Simulation summary

Mo(110) surface with a 1/2 ML (2×1) oxygen overlayer in threefold sites, surface Mo atom (bonded to 2 O and 10 Mo, and to C of the adsorbate; 1.1 Å below the adsorbate-free surface's top heavy atom) beside reacted AlMe2Cl (split into CH3AlCl (on Mo and O) and CH3 (on Mo)), adsorbate coverage of 0.89 per nm² by r²SCAN on r²SCAN+rVV10 geometries (remark: other products may be lower) => Bader charge of Mo (ground state) 0.75 e, Bader charge of Mo (with the core hole, counting its charge) 0.28 e